DFT results

gaseous Zr(NEt2)2⁻, doublet, anion of: bis(diethylamido)zirconium by PBE0-D3(BJ)//ωB97X-D3(BJ) => electronic energy of the quartet relative to the doublet 0.26 eV
gaseous Ti(NH2)(NMe2)⁻, doublet, anion of: amido(dimethylamido)titanium by B2GP-PLYP-D3(BJ)//ωB97X-D3(BJ) (remark: spin-contaminated) => electronic energy of the quartet relative to the doublet 0.37 eV
gaseous Fe(CO)4⁺, doublet, cation of: tetracarbonyliron by ωB97M-V//ωB97X-D3(BJ) (remark: a ground state's spin is unsure) => electronic energy of the quartet relative to the doublet -0.05 eV
gaseous RuOF, name: fluorooxoruthenium by ωB97M-V//ωB97X-D3(BJ) (remark: a ground state's spin is unsure) => electronic energy of the quartet relative to the doublet 0.33 eV
gaseous Ti(NEt2)2⁻, doublet, anion of: bis(diethylamido)titanium by B2GP-PLYP-D3(BJ)//ωB97X-D3(BJ) (remark: spin-contaminated) => electronic energy of the quartet relative to the doublet 0.17 eV
gaseous IrCl2Br⁻, doublet, anion of: bromodichloroiridium by ωB97M-V//ωB97X-D3(BJ) (remark: a ground state's spin is unsure) => electronic energy of the quartet relative to the doublet 0.13 eV
gaseous PtO⁻, doublet, anion of: platinum monoxide by ωB97M-V//ωB97X-D3(BJ) => electronic energy of the quartet relative to the doublet 0.32 eV
gaseous Mo(C6H6)(CO)⁺, doublet, cation of: (benzene)(carbonyl)molybdenum by B2GP-PLYP-D3(BJ)//ωB97X-D3(BJ) => electronic energy of the quartet relative to the doublet 0.61 eV
gaseous Ni(O2CH)2⁺, doublet, cation of: bis(formato)nickel by r2SCAN-D4//ωB97X-D3(BJ) => electronic energy of the quartet relative to the doublet 1.32 eV
gaseous W(CO)4⁺, doublet, cation of: tetracarbonyltungsten by r2SCAN-D4//ωB97X-D3(BJ) => electronic energy of the quartet relative to the doublet 0.53 eV
gaseous IrCl3⁻, doublet, anion of: iridium trichloride by r2SCAN-D4//ωB97X-D3(BJ) (remark: a ground state's spin is unsure) => electronic energy of the quartet relative to the doublet 0.10 eV
gaseous Rh(OH)⁻, doublet, anion of: hydroxorhodium by B2GP-PLYP-D3(BJ)//ωB97X-D3(BJ) (remark: a ground state's spin is unsure) => electronic energy of the quartet relative to the doublet -0.02 eV
gaseous IrOI⁻, doublet, anion of: iodooxoiridium by PBE0-D3(BJ)//ωB97X-D3(BJ) (remark: a ground state's spin is unsure) => electronic energy of the quartet relative to the doublet 0.01 eV
gaseous Zr(NEt2), name: (diethylamido)zirconium by r2SCAN-D4//ωB97X-D3(BJ) (remark: a ground state's spin is unsure) => electronic energy of the quartet relative to the doublet -0.11 eV
gaseous TaCl2(OEt)⁻, doublet, anion of: dichloro(ethoxo)tantalum by ωB97M-V//ωB97X-D3(BJ) => electronic energy of the quartet relative to the doublet 0.29 eV
gaseous PtO(OH), name: hydroxooxoplatinum by PBE0-D3(BJ)//ωB97X-D3(BJ) => electronic energy of the quartet relative to the doublet 0.39 eV
gaseous MoCp(OMe)2, name: (cyclopentadienyl)dimethoxomolybdenum by r2SCAN-D4//ωB97X-D3(BJ) => electronic energy of the quartet relative to the doublet 0.05 eV
gaseous MoCpMe(CO)⁻, doublet, anion of: carbonyl(cyclopentadienyl)(methyl)molybdenum by PBE0-D3(BJ)//ωB97X-D3(BJ) => electronic energy of the quartet relative to the doublet 0.37 eV
gaseous IrCl2(OH)⁻, doublet, anion of: dichloro(hydroxo)iridium by PBE0-D3(BJ)//ωB97X-D3(BJ) => electronic energy of the quartet relative to the doublet 0.36 eV
gaseous NiCl2(NH3)⁺, doublet, cation of: amminedichloronickel by B2GP-PLYP-D3(BJ)//ωB97X-D3(BJ) (remark: a ground state's spin is unsure) => electronic energy of the quartet relative to the doublet 0.11 eV
gaseous RuI4⁺, doublet, cation of: ruthenium tetraiodide by r2SCAN-D4//ωB97X-D3(BJ) => electronic energy of the quartet relative to the doublet 0.21 eV
gaseous Ru(C6H6)⁺, doublet, cation of: (benzene)ruthenium by ωB97M-V//ωB97X-D3(BJ) => electronic energy of the quartet relative to the doublet 0.37 eV
gaseous MoO(OMe)2⁻, doublet, anion of: dimethoxooxomolybdenum by B2GP-PLYP-D3(BJ)//ωB97X-D3(BJ) => electronic energy of the quartet relative to the doublet 0.43 eV
gaseous IrClBr3, name: tribromochloroiridium by ωB97M-V//ωB97X-D3(BJ) (remark: a ground state's spin is unsure) => electronic energy of the quartet relative to the doublet 0.09 eV
gaseous Mo(C2H4)(CO)2⁺, doublet, cation of: dicarbonyl(ethylene)molybdenum by B2GP-PLYP-D3(BJ)//ωB97X-D3(BJ) (remark: a ground state's spin is unsure) => electronic energy of the quartet relative to the doublet 0.20 eV
gaseous RuF4⁺, doublet, cation of: ruthenium tetrafluoride by PBE0-D3(BJ)//ωB97X-D3(BJ) (remark: a ground state's spin is unsure) => electronic energy of the quartet relative to the doublet 0.09 eV
gaseous W(CO)2(N2)⁻, doublet, anion of: dicarbonyl(dinitrogen)tungsten by PBE0-D3(BJ)//ωB97X-D3(BJ) => electronic energy of the quartet relative to the doublet 0.50 eV
gaseous PtI2⁺, doublet, cation of: platinum diiodide by r2SCAN-D4//ωB97X-D3(BJ) (remark: the ion may have a lower form) => electronic energy of the quartet relative to the doublet 0.18 eV
gaseous WHF3⁻, doublet, anion of: trifluorohydridotungsten by B2GP-PLYP-D3(BJ)//ωB97X-D3(BJ) (remark: a ground state's spin is unsure) => electronic energy of the quartet relative to the doublet 0.16 eV
gaseous Mo(CO)2(PMe3)⁺, doublet, cation of: dicarbonyl(trimethylphosphine)molybdenum by r2SCAN-D4//ωB97X-D3(BJ) => electronic energy of the quartet relative to the doublet 0.58 eV
gaseous Ru(iPrCp), name: (isopropylcyclopentadienyl)ruthenium by r2SCAN-D4//ωB97X-D3(BJ) => electronic energy of the quartet relative to the doublet 0.33 eV
gaseous TaCl2(OH)⁻, doublet, anion of: dichloro(hydroxo)tantalum by r2SCAN-D4//ωB97X-D3(BJ) => electronic energy of the quartet relative to the doublet 0.13 eV